First-principles data

Formula	Space group	Theory	Remark	Result	lab value
orthorhombic Ni3Sn2Bi	Cmcm	vdW-DF2	doubtful: it includes the strain energy of another functional's geometry	E_form 0.2 eV per atom	-
hexagonal InS	P63/mmc	DFT-LDA	-	effective mass of electrons 0.12 mₑ	InS (orthorhombic, Pnnm): electron mass = 0.4 m_e